Computed values

Co2Ni3Cu2 (I4mm), neutral Ni-on-Cu antisite (next to 8 Cu and 4 Ni), 35-atom cell, from the pure elements / DFT-PBEsol / formation energy: 0.06 eV
In4N3P (Pm, No. 6), neutral native phosphorus interstitial, 32-atom cell, from the pure elements / MACE-MPA-0 (machine-learned potential) / formation energy: 1.85 eV
InAl3P4 (Pm), neutral In-on-P antisite (site 1 of 4), 32-atom cell, from the pure elements / r2SCAN+D3(BJ) / formation energy: 4.07 eV
Cs3As (P6_3cm, No. 185), neutral vacancy on the arsenic sublattice, 24-atom cell, Cs-rich / r2SCAN+rVV10 / formation energy: 0.95 eV
ordered Ge0.4375Si0.5625 (Cm, No. 8), neutral vacancy on the silicon sublattice (site 7 of 9), 48-atom cell, Ge-rich / DFT (r2SCAN) (remark: doubtful) / formation energy: 3.85 eV
Ta2W4CN5 (P3m1), neutral C vacancy, 48-atom cell, from the pure elements / PET-MAD-S 1.6 (machine-learned potential) / formation energy: 1.09 eV
ordered Sc0.625In0.375N (P2/m, No. 10), neutral vacancy on the nitrogen sublattice (site 2 of 4), 32-atom cell, from the pure elements / DFT-PBEsol / formation energy: 2.48 eV
SrGeN2 (I-42d, No. 122), neutral antisite germanium on the strontium sublattice, 32-atom cell, from the pure elements / DFT-PBEsol / formation energy: 3.96 eV
BaSrNCl (R3m, No. 160), neutral vacancy on the barium sublattice, 28-atom cell, from the pure elements / MACE-MPA-0 (machine-learned potential) / formation energy: 1.79 eV
Fe5Ni6Si (C2/m, No. 12), neutral vacancy on the nickel sublattice (next to 7 Fe, 4 Ni and 1 Si), 24-atom cell, from the pure elements / DFT-PBEsol / formation energy: 2.08 eV
Ca3Mg2Au3 (P63/mcm), neutral Au-on-Mg antisite, 32-atom cell, from the pure elements / r2SCAN-L (remark: doubtful: it includes the strain energy of another functional's geometry) / formation energy: -0.35 eV
Ti4MoAl3 (P4/mmm, No. 123), neutral antisite aluminum on the molybdenum sublattice, 32-atom cell, from the pure elements / PET-MAD-S 1.6 (machine-learned potential) (remark: doubtful: it relaxed to a cell whose proportions differ from the given one's by over 8%) / formation energy: 0.52 eV
Sc2TaNbO8 (P2, No. 3), neutral vacancy on the oxygen sublattice (site 4 of 4), 24-atom cell, from the pure elements / DFT (LDA) (remark: doubtful: it includes the strain energy of another functional's geometry) / formation energy: 7.53 eV
YAu2Al4Si (P4/nmm), neutral Si-on-Au antisite (5-fold site), 32-atom cell, from the pure elements / DFT-PBEsol / formation energy: 2.18 eV
Pb3SnS2Se2 (Pmm2, No. 25), neutral vacancy on the sulfur sublattice (site 1 of 2), 32-atom cell, from the pure elements / MACE-MPA-0 (machine-learned potential) / formation energy: 2.03 eV
Sn2Se3 (R-3m), neutral Se vacancy (3-fold site), 35-atom cell, Sn-rich / PET-OMAD-S (machine-learned potential) (remark: doubtful: it includes the strain energy of another functional's geometry) / formation energy: 0.59 eV
Pd4CuSn (C2/m), neutral Cu vacancy, 36-atom cell, from the pure elements / MACE-MPA-0 (machine-learned potential) / formation energy: 0.98 eV
Mg13Co (C2/m), neutral Mg vacancy (site 1 of 5), 28-atom cell, Mg-rich / DFT-PBEsol / formation energy: 0.70 eV
SrCaSi (F-43m, No. 216), neutral vacancy on the strontium sublattice, 24-atom cell, from the pure elements / SOGGA / formation energy: 2.93 eV
NbMo3S4Se4 (P-6m2), neutral S-on-Se antisite (next to 3 Mo), 36-atom cell, from the pure elements / HSE06+D3(BJ) (remark: doubtful: it includes the strain energy of another functional's geometry) / formation energy: -0.36 eV
WMoSiGe3 (Cm, No. 8), neutral vacancy on the tungsten sublattice, 36-atom cell, from the pure elements / r2SCAN+SOC (remark: doubtful: it includes the strain energy of another functional's geometry) / formation energy: 1.85 eV
Zn2In3AlO8 (R-3m), neutral Al-on-Zn antisite, 28-atom cell, from the pure elements / BEEF-vdW (remark: doubtful: it includes the strain energy of another functional's geometry) / formation energy: -1.80 eV
Hf3Zr3TaN8 (R-3m), neutral N vacancy (5-fold site), 30-atom cell, from the pure elements / vdW-DF-cx (remark: doubtful: it includes the strain energy of another functional's geometry) / formation energy: 3.91 eV
La12Y3Sc (P4/mmm, No. 123), neutral antisite yttrium on the lanthanum sublattice (site 5 of 5), 32-atom cell, from the pure elements / r2SCAN+SOC (remark: doubtful: it includes the strain energy of another functional's geometry) / formation energy: 0.09 eV